r2SCAN meta-GGA run on Pd6CuGa2 [P42/mnm] finished: average interband ε₂ between 800 and 2500 nm = 34